Computed values

1. ordered Hf0.5Zr0.5O2 in Pc, (Y_Hf–Sc_Hf) defect complex, polar orthorhombic phase, Hf and Zr in alternate (001) planes, charge -1, spin 1/2, about C1 symmetry, nucleus: Zr with 7 O at 2.04 to 2.24 Å, 2.14 Å from the atom with the most spin: PBEsol on HSE06 geometries (remark: this charge is never the stable one; the isotropic part lacks core polarization) axial ⁹¹Zr hyperfine coupling b (A∥ = a + 2b) 0.29 MHz
2. monoclinic ZrO2 in P2_1/c, (Va_O–Cl_O) defect complex, charge +2, spin 1/2, on the O site with 3 Zr at a mean 2.09 Å and the O site with 3 Zr at a mean 2.09 Å, about C1 symmetry, nucleus: O with 4 Zr at 2.09 to 2.27 Å, 2.09 Å from the atom with the most spin: HSE06 principal ¹⁷O hyperfine value (smallest in size) -5.15 MHz, principal ¹⁷O hyperfine value (middle in size) -5.25 MHz, principal ¹⁷O hyperfine value (largest in size) -9.72 MHz, core-polarization part of the isotropic ¹⁷O hyperfine coupling 0.90 MHz
3. cubic Mo in Im-3m, pair of substitutional Al and P atoms on the Mo sublattice, supercell with 108 lattice sites: RPBE on rescaled r2SCAN geometries (remark: the same calculation in r2SCAN missed its lab check on indium's pairs in Cu and Ag; may not be converged with the k-mesh) binding energy (of the most stable configuration found, positive if they attract) 0.023 eV
4. amorphous InGaZnO4 with 6.9 × 10¹⁴ OH groups/cm², reaction O-H* + SiH2I2 → O-SiH2I* + HI (first ligand exchange), 1.16 nm² supercell: rev-vdW-DF2//r2SCAN+rVV10 (remark: r2SCAN+rVV10 missed its lab check on barriers; a higher saddle may lie on the way; one patch of a glass that a learned potential made; the saddle covers only part of the step) activation barrier (from an intermediate) 0.64 eV, transition-state energy (relative to the separated reactants) -0.40 eV, reverse barrier (from an intermediate) 1.35 eV, overall barrier (largest rise from any state to a later one, desorption included) 1.06 eV
5. bare hexagonal La2O3(0001), ordered monolayer of the sulfonic acid C4H10O3S (R-SO3H → RSO3* + H*, R = butyl, H* on a surface anion), 2.99 molecules per nm², 2 per cell: rev-vdW-DF2 (remark: not checked against measurements; includes a rearrangement of the surface) reaction energy per molecule (from the uncoated surface and the gas, negative if favourable) -2.80 eV, reaction energy per area (from the uncoated surface and the gas, negative if favourable) -8.4 eV/nm²
6. cubic sodium chloride (NaCl) in Fm-3m, under (110)[1-10] shear, all other stress components relaxed: r2SCAN stiffness of the softest long-wavelength acoustic wave (at 14% shear strain) 8.1 GPa
7. AlBr2Cl adsorbed on Al-terminated D023-ZrAl3(110): rev-vdW-DF2 zero-point energy change on adsorption 0 eV, net Bader charge on the adsorbate -1.27 e, work function change on adsorption (one adsorbate per 1.47 nm²) 0.36 eV, highest harmonic wavenumber of the adsorbate 322 cm-1
8. the reaction Ni(dmap)2* → Ni(CH3N(CH3)CH2C(CH3)O)(dmap)* + H* on Ni/Si-terminated NiSi(111) precovered with 5.2 Cl per nm², 1.54 nm² cell, dmap: 1-dimethylamino-2-propoxide: harmonic transition-state theory on RPBE//rev-vdW-DF2 (remark: the layer rearranges into a higher form than its reference, and a lower one may exist; the search may have missed a lower arrangement of the layer; may be too fast, as any rise to the separated fragments isn't counted) log10 of the reaction probability per collision from the gas (300 °C, if the layer doesn't block it) -20.7
9. bare Ir(111) surface, ordered monolayer of the thiol C12H10S (R-SH → RS* + ½ H2, R = biphenyl-4-yl), 5.24 × 10¹⁴ molecules/cm², 2 per cell: rev-vdW-DF2 (remark: this kind of calculation missed its lab check; such changes were mostly too negative) change in work function on coating -2.75 eV
10. wurtzite GaN in P6_3mc, (F_i–Ge_Ga) defect complex, q = +1, S = 1/2, approximately C1 symmetry: r2SCAN on HSE06 geometries (remark: this charge is never the stable one) net spin on all the F atoms 0.07 electrons, net spin on all the Ga atoms -0.01 electrons, net spin on all the Ge atoms 0.00 electrons, net spin on all the N atoms 0.94 electrons
11. V_O + N near the interface of a-Al2O3 on a-InGaZnO4, within non-crystalline Al2O3, 5.1 Å from interface no. 2: r2SCAN (remark: one site in one model; includes a wider rearrangement of the stack; a lower structure may be missing; the defect moves or rebonds away from this site; a nearby site is lower; a lower state of another sort isn't counted; an unsure charge correction; not checked against measurements) passivation reaction energy (negative if exothermic) exchanging atoms with N2 molecules (Fermi level at mid-gap of amorphous InGaZnO4) 1.82 eV, passivation reaction energy (negative if exothermic) from NH3, releasing 3/2 H2 (Fermi level at mid-gap of amorphous InGaZnO4) 2.81 eV
12. amorphous GeO2, one N2 molecule: r2SCAN on r2SCAN+rVV10 geometries (remark: not checked against measurements; a learned potential made the glass; in some cells the top is approximate, as no saddle converged) barrier to permeation (highest point of the easiest path through the glass, relative to the free gas, median over 5 cells) 0.92 eV, barrier to diffusion (highest point of the easiest path through the glass, relative to the lowest site, median over 5 cells) 1.01 eV
13. MnCl2 (10-14), reaction Mn* + 2 Cl* + 2 N2H4(g) → Mn vacancy + MnCl2(N2H4)2(g) at a top Mn atom (originally bonded to 5 Cl), 1.58 nm² surface cell: HSE06-D3(BJ)//r2SCAN+rVV10 (remark: not checked against measurements) overall reaction energy per atom removed 0.75 eV
14. tin-doped Hf0.5Zr0.5O2 in the polar Pca2_1 phase, Sn on 6.25% of cation sites, (111) thin film under -2% epitaxial strain, equal biaxial, one Hf15Zr15Sn2O64 SQS supercell, single-domain, Cartesian 1 along the longest lattice vector of the polar cell, 3 along +P with fluorite as the zero of polarization: LDA (remark: not checked against measurements) piezoelectric constant d33,f of a clamped film (along its normal) -2.75 pm/V
15. HfO2 in Pca21, C on O's site next to Si on Hf's site, charge -1, spin 1/2, on the O site with 4 Hf at a mean 2.18 Å, about C1 symmetry: PBEsol on HSE06 geometries (remark: this charge is never the stable one; the electron may be partly the host's own) net spin on all the C atoms 0.65 electrons, net spin on all the Hf atoms 0.12 electrons, net spin on all the O atoms 0.23 electrons, net spin on all the Si atoms 0.00 electrons
16. intermediate in the aqueous cleavage of the Si-O bond of Si(OH)2-O in the ring Si(OH)2O(SiH2O)3 (a cluster model of SiO2) by OH⁻ with N(CH3)4⁺, 3 further explicit waters, etchant at 1 mol/L, its parts already together, associative path; at this point: adduct: B3LYP-D4/C-PCM Si-O distance (bond to the leaving group) 1.679 Å